Simulation summary

With r²SCAN+rVV10 shifted to the HSE06 gap, we obtain for KUBr6 (C2/m) an absorption threshold for vertical transitions at α = 1 μm⁻¹ of 3.20 eV, a theoretical absorption onset relative to the band gap of 0.43 eV, an absorption threshold for vertical transitions at α = 10 μm⁻¹ of 3.39 eV, a 589 nm absorption coefficient due to k-conserving transitions of 0.00 per μm and an ideal solar conversion efficiency of a 0.5 micron thick PV cell without phonon-assisted absorption of 2.5 %.

With HSE06, we obtain for Pu3F8 (Pm-3m) a theoretical band gap of 0.0 eV.